With r2SCAN, we obtain for VCoNiRh (001) [No. 47] (outermost layer VRh, subsurface CoNi and, on the other side, outermost layer CoNi, subsurface VRh) an averaged surface energy E_surf of 2.73 J/m2 and an average of the principal surface stresses (mean of both faces, tension positive) of 2.2 N/m.